* Y4Sb3 (211) (I-43d): r2SCAN+rVV10 surface energy 1.17 J/m²
* ordered Mg0.5Zn0.5S (P-4m2): r2SCAN+rVV10 crystallographic density D_x 3.06 g/cm³, energy relative to the most stable decomposition products 44 meV atom⁻¹, energy of cohesion 3.70 eV/atom
* SnSrTeO6 (P312): HSE06 E_form -1.81 eV/atom
* ScAsS (110) (P4/nmm): r2SCAN E_vac − E_F 4.47 eV
* InGa7O12 (P-1): r2SCANh, of the electrons alone, at long wavelengths optical anisotropy Δn 0.042, RI 1.907
* BiNiSe (P213): r2SCAN+rVV10 crystallographic density D_x 9.69 g/cm³, energy relative to the most stable decomposition products -1 meV atom⁻¹, energy of cohesion 3.64 eV/atom, N(E_F) 0.456 per eV per atom
* AlHg2AgTe4 (I-42m): strained cells' stresses (r2SCAN+rVV10) input longitudinal modulus for the AMSET calculation 66 GPa
* Mo2W (Fmmm): r2SCAN magnetic moment 0.00 Bohr magnetons per atom
* PdMnNd2O6 (P2_1/c), temperature: 300: Boltzmann equation in PET-OMat, on a structure that the potential relaxed and DFT didn't phonon ⟨Γ/ω⟩ at room temperature (MLIP, BTE) 2.60 %, wave-like tunneling fraction of κ_L at room temperature from the Boltzmann transport equation with a machine learning potential 10.00 %, fractional four-phonon scattering rate Γ_4/Γ_tot of heat-carrying phonons at room temperature from the Boltzmann transport equation (BTE) using an ML interatomic potential 5.0 %, Λ at κ_cum/κ_L = 0.5 (MLP-based phonon BTE, 300 K) 32.9 nm
* Pd4LaSb2 (P4_2/mnm): r2SCAN V/N 20.0 A^3/atom
* PtS2 (P-3m1): QSGW computed E_gap 0.63 eV [experiment: band gap 0.95 eV (layer-type structure)]
* W2O8P (P2_12_12_1): HSE06 (remark: without scattering by electrons; metallic, and in good metals electrons carry most of the heat; the lattice part leaves out scattering by electrons, so may be too high) HSE06 lattice thermal conductivity in the a direction at room temperature from the phonon BTE 2.93 W/m-K, κ_L along b at room temperature (BTE, HSE06) 4.76 W/m-K, BTE-predicted c-direction phonon thermal conductivity κ_ph at room temperature in HSE06 3.32 W/m-K, average lattice thermal conductivity without isotope scattering at room temperature from the Boltzmann transport equation using HSE06 3.70 W/m-K, highest principal lattice thermal conductivity at room temperature from the Peierls–Boltzmann equation with the HSE06 hybrid functional 4.76 W/m-K
* Li8GeO6 (P6_3cm): HSE06 computed direct gap E_g^dir 5.50 eV
* GeSbS (P-1): Boltzmann equation in r2SCAN+rVV10 r2SCAN BTE coherent share of κ_lat at room temperature 0.83 %, κ_L anisotropy (max/min) at room temperature from the r²SCAN phonon BTE 6.02, lattice contribution to the thermal conductivity along the least conducting axis at room temperature, calculated by solving the BTE with the r²SCAN functional 1.39 W/m-K, average phonon linewidth-to-frequency ratio at room temperature from the Boltzmann transport equation with r2SCAN 1.19 %, average lattice thermal conductivity at room temperature (r2SCAN+rVV10) 4.35 W/m-K
* VAl2O5 (C2/c), temperature: 300: r2SCAN+U (remark: without scattering by spins) lattice thermal conductivity along the most conductive direction at room temperature (BTE, r2SCAN+U) 16.07 W/m-K, κ_l,avg (300 K, isotopically pure, BTE, r²SCAN+U) 14.40 W/m-K, κ_L along a at room temperature (BTE, r2SCAN+U) 13.08 W/m-K, b-axis lattice thermal conductivity κ_l at room temperature from Boltzmann transport theory at the r²SCAN+U level 14.17 W/m-K, phonon thermal conductivity in the c direction at room temperature from the BTE with r2SCAN+U force constants 15.11 W/m-K
* Zn4RbP3 (P4/mmm): phonons at Γ and the response to a field (r2SCAN+rVV10) ε_s (AMSET input) 19.8, effective polar phonon energy 26 meV